Task: estimate the r2SCAN result for a bismuth substitutional on polonium (Bi_Po) in cubic YPo (Fm-3m, No. 225) (25% Bi-doped).
Answer: density of states within about 0.4 eV of the Fermi energy 0.558 states/eV per atom

Task: estimate the MS0 result for a cadmium substitutional on aluminum (Cd_Al) in tetragonal indium gallium aluminum phosphide InGa2AlP4 (I-4, No. 82) (1 out of 4) (remark: doubtful: it includes the strain energy of another functional's geometry).
Answer: substitutional energy 2.47 eV

Q: What does r2SCAN give for Ag substituting for Ti in rock-salt TiC (Fm-3m) (1 in 16)?
A: The substitutional energy is 7.53 eV.

Q: What does SevenNet-0 (machine-learned potential) give for a neutral platinum vacancy (V_Pt) in orthorhombic intermetallic TiMo5PtAl (Pmm2, No. 25) (relative to the pure elements, supercell of 32 atoms)?
A: The formation enthalpy is 3.24 eV.

Task: estimate the PBEsol result for a silver substitutional on zinc (Ag_Zn) in tetragonal intermetallic Rh4NiZnIn2 (P4/mmm, No. 123) (1 out of 4).
Answer: density of states within about 0.4 eV of the Fermi energy 0.774 states/eV per atom, near-EF spin polarization -33.40 %, net spin magnetization integrated over the cell 7.708 Bohr magnetons and maximum atom-resolved spin moment 0.902 Bohr magnetons

Task: estimate the HSE06 result for Hf2Pt2InSb (I-42d).
Answer: calculated bandgap 1.18 eV

Q: What does HSE06 give for Hf3Zr2C5 (I4/mmm) (remark: doubtful: it includes the strain energy of another functional's geometry)?
A: The heat of formation is -1.04 eV per atom.

Task: estimate the PET-MAD-S 1.6 (machine-learned potential) result for the (11-20) surface of TiV3C2P2 (P3m1) (7.6 Å film).
Answer: surface energy γ 2.60 J/m²

Task: estimate the MACE-MPA-0 (machine-learned potential) result for cubic intermetallic TiMnIrZn (F-43m, No. 216) (remark: without LO-TO splitting).
Answer: highest optical phonon frequency at Γ 222 cm⁻¹

Task: estimate the TPSS result for D022 TaAl3 (I4/mmm, No. 139).
Answer: density of states within about 0.4 eV of the Fermi energy 0.190 states/eV per atom

Q: What does PBEsol give for the neutral oxygen interstitial (O_i) in tetragonal intermetallic Fe3Co (I4/mmm, No. 139) (32-atom host supercell)?
A: The density of states within about 0.4 eV of the Fermi energy is 0.835 states/eV per atom, the near-EF spin polarization is -0.93 %, the net spin magnetization integrated over the cell is 70.31 Bohr magnetons and the maximum atom-resolved spin moment is 2.666 Bohr magnetons.

Q: What does HSE06 give for an arsenic substitutional on germanium (As_Ge) in hexagonal hafnium zirconium germanide Hf3Zr2Ge3 (P6_3/mcm, No. 193) (1 out of 12)?
A: The density of states within about 0.4 eV of the Fermi energy is 0.386 states/eV per atom.

Task: estimate the r2SCAN result for tetragonal barium gallium germanide BaGa2Ge2 (I4/mmm, No. 139).
Answer: volume per atom 23.6 Å^3/atom

Q: What does PBEsol give for a potassium substitutional on cesium (K_Cs) in monoclinic Cs2TaBr2I4 (C2/m, No. 12) (1 out of 8)?
A: The density of states within about 0.4 eV of the Fermi energy is 0.704 states/eV per atom.

Q: What does SCAN give for trigonal scandium lead sulfide Sc6Pb2S (P-3m1, No. 164) (remark: doubtful: it includes the strain energy of another functional's geometry)?
A: The heat of formation is -0.79 eV per atom.

Q: What does PBEsol give for hexagonal intermetallic MgYPd (P-62m, No. 189)?
A: The density of states within about 0.2 eV of the Fermi energy is 0.780 states/eV per atom.

Q: What does HSE06 give for a (100) slab of orthorhombic titanium ruthenium silicide TiRuSi (Pnma, No. 62) (9.0-Å-thick slab)?
A: The work function φ is 4.76 eV.

Task: estimate the PBEsol result for a (010) slab of orthorhombic vanadium nickel silicide VNiSi (Pnma, No. 62) (5.3-Å-thick slab) (remark: doubtful).
Answer: magnetization M 0.24 μ_B/atom

Task: estimate the PBEsol result for a neutral hafnium vacancy (V_Hf) (10-fold site) in a sheet of hafnium selenide Hf3Se2 (20-atom simulation cell, Hf-rich chemical potentials).
Answer: formation enthalpy 3.66 eV

Task: estimate the r2SCAN result for a slab cut parallel to the (101) plane of intermetallic Hf5AlPb2 (~7 Å thick).
Answer: work function φ 3.70 eV

Task: estimate the r2SCAN result for a magnesium substitutional on aluminum (Mg_Al) (site 1 of 3) in monoclinic GaAl5As4Sb2 (P2, No. 3) (1 out of 10).
Answer: calculated width of the largest electronic gap close to EF 0.940 eV and calculated HOMO-LUMO energy gap ΔEHL 0.000 eV

Q: What does BEEF-vdW give for a neutral Cd vacancy (site 4 of 4) in Cd4Zn4S7Te (Pm) (32-atom cell, from the pure elements) (remark: doubtful: it includes the strain energy of another functional's geometry)?
A: The formation enthalpy is 2.81 eV.

Q: What does r2SCAN give for a (11-20) slab of trigonal KMgSbCl6 (P312, No. 149) (6.7-Å-thick slab)?
A: The calculated bandgap is 4.01 eV.

Q: What does PBEsol give for a calcium substitutional on niobium (Ca_Nb) in alpha-NbPd3 (1 out of 9)?
A: The density of states within about 0.4 eV of the Fermi energy is 0.490 states/eV per atom.

In the lab, Ir (fcc, Fm-3m) shows a work function of 5.27 eV (298 K).
Task: estimate the LDA result for a (311) slab of Ir (10.4-Å-thick slab).
Answer: work function φ 5.37 eV

Task: estimate the HSE06 result for a tungsten substitutional on vanadium (W_V) in hexagonal vanadium molybdenum boride V2MoB6 (P6/mmm, No. 191) (1 out of 6).
Answer: density of states within about 0.4 eV of the Fermi energy 0.312 states/eV per atom

Q: What does PBEsol give for a (100) slab of orthorhombic magnesium zirconium nitride MgZrN2 (Pnma, No. 62) (9.6-Å-thick slab)?
A: The surface energy γ is 1.49 J/m².

Q: What does HSE06 give for monoclinic intermetallic La8AuZn2 (C2/m, No. 12)?
A: The calculated bandgap is 0.00 eV.

Task: estimate the r2SCAN+SOC result for orthorhombic scandium platinum aluminum silicide Sc2Pt4AlSi (Amm2, No. 38).
Answer: calculated bandgap 0.00 eV

Task: estimate the HSE06 result for a (11-20) slab of hexagonal sodium oxide NaO (P6_3/mmc, No. 194) (3.7-Å-thick slab).
Answer: mean nearest-neighbor separation 1.857 Å, slab thickness between the outermost nuclei 2.277 Å and min. internuclear distance 1.494 Å

Task: estimate the LDA result for a (100) slab of tetragonal AgCuHgSiS4 (I-4, No. 82) (11.0-Å-thick slab).
Answer: calculated bandgap 0.00 eV

Task: estimate the r2SCAN result for the (010) surface of SrLa5Ag6 (Cmmm) (8.0 Å film).
Answer: mean nearest-neighbor separation 3.209 Å, slab thickness between the outermost nuclei 5.514 Å and min. internuclear distance 3.145 Å